First-principles data

According to PBEsol, Ge-site Sb (site 1 of 11) in monoclinic Ge11 Sn1 (Pm) (substituted fraction x = 1/44) (remark: doubtful) has an energy of substitution of 0.53 eV. At the r²SCAN+D4 level, Ba-site La in monoclinic B2 Ba1 Mg1 O5 (C2) (substituted fraction x = 1/6) (remark: doubtful: it includes the strain energy of another functional's geometry) shows an energy of substitution of 1.55 eV. According to r2SCAN, B substituting for C (next to 3 Mo and 3 Zr) in Zr2TiMoC4 (R3m) (1 in 16) has a unit-cell parameter a of 3.206 angstrom, a unit-cell edge length c of 31.38 angstrom, an average of the 6 shortest interatomic distances from the doping site of 2.298 angstrom and a relative change in volume per atom of 0.546 %. At the HSE06 level, Mg3ZnAg2F10 (Cm) shows an average distance from Mg to its 6 nearest neighbors of 2.011 angstrom and an average distance from Zn to its 6 nearest neighbors of 2.056 angstrom. According to PBEsol, Co-site Ir in tetragonal Co1 Mn2 Zn1 (P4mm) (substituted fraction x = 1/8) (remark: doubtful) has an energy of substitution of -0.18 eV. According to r2SCAN, Sc-site Ta in tetragonal Ca1 Pt2 Sc1 Ti1 (I-4m2) (substituted fraction x = 1/5) has an energy of substitution of 1.14 eV. According to HSE06, SrMg2In9 (P4/mmm) has a N(E) within ~0.4 eV of EF of 0.398 states/eV per atom. At the MACE-MPA-0+D3(BJ) (machine-learned potential) level, a neutral Rb vacancy in monoclinic O4 Rb2 Zn3 (C2/c) (36-atom cell, μi = μi(pure element)) shows a formation energy of 2.34 eV.